r²SCAN gives an O atom (bonded to 2 Ga and 1 Zn at 1.83 to 1.91 Å) in amorphous Ga-Zn mixed oxide with a molar Ga-to-Zn ratio of 5:1 (defect-free, quenched sample 3) (remark: such values missed their lab check; a learned potential made the glass) a quadrupole coupling C_Q of ¹⁷O of 4.51 MHz and a field-gradient asymmetry η of 0.38.